DFT results

r2SCAN, quasi-harmonic to first order run on MgAl2Nb4O10 (space group Pnnm) finished: r2SCAN-calculated mean Grüneisen constant at 300 K = 0.85, α_V B_T (300 K, r²SCAN) = 2.24 MPa/K
r2SCAN, quasi-harmonic to first order run on MgGe2Br6 (space group Pa-3) finished: r2SCAN-calculated mean Grüneisen constant at 300 K = 0.81, α_V B_T (300 K, r²SCAN) = 0.95 MPa/K